Sc4Al3Ge in Pmm2, no. 25
functional: DFT (r2SCAN)
scandium 3d density of states at the Fermi energy per eV per scandium atom: 1.11
aluminum 3p density of states at the Fermi energy per eV per aluminum atom: 0.37
germanium 4s density of states at the Fermi energy per eV per germanium atom: 0.008
germanium 4p density of states at the Fermi energy per eV per germanium atom: 0.14

Hf3Co2Pd in P4/mmm
functional: DFT (r2SCAN)
hafnium 5d density of states at the Fermi energy per eV per hafnium atom: 0.76
cobalt 3d density of states at the Fermi energy per eV per cobalt atom: 0.24
palladium 4d density of states at the Fermi energy per eV per palladium atom: 0.27

CaMg2Au in Cmcm, no. 63
functional: DFT (r2SCAN)
calcium 3d density of states at the Fermi energy per eV per calcium atom: 0.59
gold 5d density of states at the Fermi energy per eV per gold atom: 0.039

BaLaSn2 in Cmcm, no. 63
functional: DFT (r2SCAN)
barium 5d density of states at the Fermi energy per eV per barium atom: 0.57
lanthanum 5d density of states at the Fermi energy per eV per lanthanum atom: 0.61
lanthanum 4f density of states at the Fermi energy per eV per lanthanum atom: 0.093
tin 5s density of states at the Fermi energy per eV per tin atom: 0.016
tin 5p density of states at the Fermi energy per eV per tin atom: 0.23

FeNi5Pt2 in I4/mmm, no. 139
functional: DFT (r2SCAN)
iron 3d density of states at the Fermi energy per eV per iron atom: 0.20
nickel 3d density of states at the Fermi energy per eV per nickel atom: 0.82
platinum 5d density of states at the Fermi energy per eV per platinum atom: 0.67

Fe2CoB2 in Immm, no. 71
functional: DFT (r2SCAN)
iron 3d density of states at the Fermi energy per eV per iron atom: 0.88
cobalt 3d density of states at the Fermi energy per eV per cobalt atom: 1.18
boron 2p density of states at the Fermi energy per eV per boron atom: 0.16

Ba2SrCaPt in P4/mmm, no. 123
functional: DFT (r2SCAN)
barium 5d density of states at the Fermi energy per eV per barium atom: 0.69
strontium 4d density of states at the Fermi energy per eV per strontium atom: 0.47
calcium 3d density of states at the Fermi energy per eV per calcium atom: 0.57
platinum 5d density of states at the Fermi energy per eV per platinum atom: 0.049

Zr15N16 in P-1, no. 2
functional: DFT (r2SCAN)
zirconium 4d density of states at the Fermi energy per eV per zirconium atom: 0.48
nitrogen 2p density of states at the Fermi energy per eV per nitrogen atom: 0.10